[EAM (force field)] FePt2Au in P4/mmm (remark: not the ground state): bulk elastic modulus = 245 GPa
[DFT-PBE] BaMnSbBi in I4/mmm: bulk elastic modulus = 36 GPa
[PET-OMAD-S (machine-learned potential)] Hf2Zr2CN3 in Imm2: bulk elastic modulus = 242 GPa
[PET-OMAD-S (machine-learned potential)] TaVC2 in P4/mmm, at the lattice parameters of TaNbC2: bulk elastic modulus = 206 GPa
[PET-MAD-S 1.6+D3(BJ) (machine-learned potential)] Mg3PSb in P3m1: bulk elastic modulus = 53 GPa
[PET-OMAD-S (machine-learned potential)] In6N5P in P3m1: bulk elastic modulus = 113 GPa
[SevenNet-l3i5 (machine-learned potential)] Hf2TaC3 in P-3m1: bulk elastic modulus = 266 GPa
[DFT-PBE] Ba2ZrSnO6 in P4/mmm: bulk elastic modulus = 143 GPa
[PET-OMat-S (machine-learned potential)] Sr2SbVO6 in P4/mmm: bulk elastic modulus = 146 GPa
[MACE-MPA-0 (machine-learned potential)] MgAgP in Pnma: bulk elastic modulus = 77 GPa
[vdW-DF-C09] 2H-NbTe2 in P63/mmc: bulk elastic modulus = 47 GPa
[DFT-PBE] bcc Fe in Im-3m: bulk elastic modulus = 188 GPa; vs measured: bulk modulus = 168.3 GPa (bcc)